Simulation summary

bare Cu(111), reaction SiH2Cl* → SiH2* + Cl* (further dissociation; following SiH2Cl2 → SiH2Cl* + Cl*; the grafted Si is bonded to three Cu of the surface), 0.88 nm² cell by transition-state theory on RPBE//r²SCAN+rVV10 (remark: not checked against measurements) -> log10 of the rate constant in s⁻¹ at 100 °C 5.5, log10 of the rate constant in s⁻¹ at 200 °C 6.9, log10 of the rate constant in s⁻¹ at 300 °C 7.9, log10 of the rate constant in s⁻¹ at 400 °C 8.6
Ba+Ta co-substituted ZrO2 with the tetragonal P42/nmc structure (cation-site fractions: 3.12% Ba, 6.25% Ta), stress-free, one quasi-random Zr29Ta2BaO64 cell by r²SCAN+rVV10 -> CN_eff(Ta) 5.2, average first-shell bond length of Ta 1.968 Å, CN_eff(Zr) 6.5, average first-shell bond length of Zr 2.148 Å, CN_eff(Ba) 7.9, average first-shell bond length of Ba 2.528 Å
amorphous HfO2 with 6.7 F/nm², etch step *HfF5 + *O + HF(g) + HF(g) → *HfF5-F + *O-H + HF(g) (HF splitting its H-F bond over HfF5 and O, with a second HF as the proton's relay), at a site where one Hf atom starts bonded to F at 1.89, F at 2.06, F at 2.09, F at 2.15, F at 2.16, O at 1.96 Å, 1.19 nm² cell by ωB97M-V//r²SCAN+rVV10 (remark: not checked against measurements; one patch of a glass that a learned potential made; one site of one small amorphous model; the barrier may be largely the molecule's release from another site; the surface is metastable, as it has a lower form) -> activation energy from the adsorbed state 0.54 eV, TS energy relative to separated reactants -0.84 eV, reverse barrier from an intermediate 0.66 eV
single gas-phase pair of neutral Mn and Rh atoms, lowest electronic state found by scalar-relativistic r²SCAN -> ε_HOMO(R = 1.2 Å) -3.67 eV, ε_HOMO(R = 1.3 Å) -3.73 eV, ε_HOMO(R = 1.4 Å) -3.78 eV, ε_HOMO(R = 1.5 Å) -3.70 eV, ε_HOMO(R = 1.6 Å) -3.97 eV, ε_HOMO(R = 1.8 Å) -4.52 eV
amorphous Ga2O3, O atom (neighbours Ga at 1.93 Å (which has 4 O), Ga at 1.94 Å (4 O), Ga at 2.07 Å (5 O), Ga at 2.30 Å (5 O)), defect-free, quenched sample 1, 1 eV broadening, energy scale calibrated to ZnO's measured peak by r²SCAN with half a core hole (remark: such values missed their lab check; a learned potential made the glass) -> E_onset (O K-edge, σ = 0.25 Mb) 533.17 eV, spectral centroid E_c of the oxygen K-edge absorption in the range 528 to 548 eV 538.79 eV, 1st peak energy in O K-XANES (of 2 peaks) 535.4 eV, hν at the 2nd of 2 O K-edge absorption maxima 539.0 eV
a-Si2N2O with NH2, OH and NH surface densities of 1.7, 3.4 and 3.4 nm⁻², band of the symmetric N-H stretch of NH2 bonded to Si (2 modes per cell), 1.2 nm² cell by r²SCAN+rVV10 (remark: such values missed their lab check in r2SCAN+rVV10; one small patch, and a learned potential made the glass) -> lowest harmonic frequency in the band 3506 cm⁻¹, harmonic vibrational frequency of the band's highest mode 3526 cm⁻¹, band position in the harmonic approximation with the electric vector perpendicular to the surface 3520 cm⁻¹, harmonic IR band position for light polarized parallel to the surface 3509 cm⁻¹
gaseous CoF2(OH)⁺, cation of: difluoro(hydroxo)cobalt by ωB97M-V//ωB97X-D3(BJ) (remark: a ground state's spin is unsure) -> ground-state 2S + 1 value 6
aqueous [Zn(C3H6NO2)(H2O)4]⁺, octahedral, singlet, ligand bound by 1 amine N and 1 carboxyl O; ligand, in any protonation state: β-alaninate by B3LYP-D4/C-PCM with no outer waters -> length of the O–H bond to the most positive H atom 0.971 Å, ZPVE 513.4 kJ mol⁻¹, CN(Zn) 6
first transition state in the aqueous cleavage of the Si-O bond of Si(OSiH3)3-OH (a cluster model of SiO2) by HF with acetic acid, 3 further explicit waters, etchant at 1 mol/L, its parts already together, associative path; at this point: Si-F forms and H transfer by ωB97M-V/SMD//B3LYP-D4 -> bond order (Wiberg) of the Si–O linkage to the departing fragment 0.71, partial charge on the central Si from IAO population analysis 1.90 e, partial charge on the leaving oxygen from intrinsic atomic orbital analysis -0.86 e, Wiberg index for the partially formed Si-F bond 0.19
germanium (space group Fd-3m) substitutionally doped with nitrogen to 2.0×10²⁰ atoms/cm³ (0.463 atomic percent), periodic array of neutral dopants, at the undoped r2SCAN lattice, no spin-orbit coupling, conduction band edge taken at L by TASK on r²SCAN geometries (remark: not checked against measurements) -> calculated centre of gravity of the impurity band in the band gap above the top of the valence band 0.42 eV, calculated lowest energy of the dopant-induced band in the gap, referenced to the top of the valence band 0.05 eV, calculated in-gap impurity band maximum above the valence band edge 0.50 eV, in-gap impurity band (IB) occupancy 54 %, N character of the in-gap impurity band 10 %, total projected weight of the in-gap impurity states on N's neighbors 27 %
the gas-phase dissociative electron attachment e⁻ + SiEt(OMe)3 → Si(OMe)3 + C2H5⁻ by ωB97M-V//ωB97X-D3(BJ) (remark: not checked against measurements) -> thermochemical onset at 0 K 4.28 eV
Ge_N in free-standing monolayer h-BN by dielectric-dependent range-separated hybrid r²SCAN -> favored charge state with the Fermi energy at the gap centre 0.00 e, highest thermodynamically stable charge state 1 e, smallest stable q (signed) -1 e
bare β-Si3N4(0001), C atom (bonded to H and 2 C, and to N of the surface; C-C 1.46 to 1.57 Å, C-surface N 1.54 Å) of intact adsorbed aniline, coverage 0.67 per nm² by r²SCAN+rVV10 (remark: the surface is metastable, as it has a lower form) -> bonded C–H distance 1.10 Å, height along the surface normal, measured from the adsorbate-free slab's topmost heavy atom 1.1 Å
bond scission of adsorbed CH2OH that gives CHOH* and H* on ruthenium (10-15) by optB88-vdW//rev-vdW-DF2 (remark: the same calculation in rev-vdW-DF2 missed its lab check) -> reaction barrier measured from the adsorbed reactant 0.52 eV
reaction of Al(N(CH3)2)2* with TaCl5* to form Al(N(CH3)2)2Cl* and TaCl4* on Al-terminated Al3Ta(110) by optB88-vdW//rev-vdW-DF2 (remark: this method puts whole depositions too far uphill; the program warned about an electronic state) -> reaction energy E_rxn, non-interacting separate adsorbates -1.63 eV
orthorhombic TiSi2 (space group Fddd), interstitial B, most stable site, B next to 4 Si and 2 Ti, B taken from B2H6 with release of H2 by PBEsol on rescaled r²SCAN geometries (remark: not checked against measurements) -> E_sol (no ZPE) 0.67 eV, impurity solution energy after r2SCAN zero-point correction 0.34 eV